formula, space group, system, theory, remark, result
"I-covered Cu(110) at a coverage of 5.6 I atoms/nm², starting from the clean surface", -, "removal of one surface atom as Cu(g), simulation cell with a 0.72 nm² cross-section parallel to the surface", RPBE//r2SCAN+rVV10, not checked against measurements; an upper bound, "energy of removal at the most favourable site found, using surface ligands where any are needed 2.98 eV"
IGZO, P2/m, "N_{O}-Li_{Zn} complex, Ga and Zn ordered in rows, charge +1, spin 1/2, on the O site with 2 Ga and 2 Zn at a mean 2.03 Å, about C1 symmetry, nucleus: Zn with 4 O at 1.95 to 2.21 Å, 2.34 Å from the atom with the most spin", PBEsol on HSE06 geometries, this charge is never the stable one, zinc-67 nuclear quadrupole coupling constant (NQCC) 28.6 MHz; integrated spin magnetization in the atom's Voronoi volume 0.048 electrons